First-principles data

compound & system & method & site-projected magnetic moment of the Mg (atomic spheres) at 46.64 fs [μ_B] & site-projected magnetic moment of the Mg (atomic spheres) at 56.58 fs [μ_B] \\
\hline
MgO(100) with each replaced O exchanged for 2 F, 2.8 per nm², starting from the bare surface & recoil ejection of Mg from the surface, 1.41 nm² slab at 0 K, outermost Mg with 4 bonds to substrate F, launched at 16.22 eV along the outward normal, single run & r2SCAN molecular dynamics & 0.23 & 0.22 \\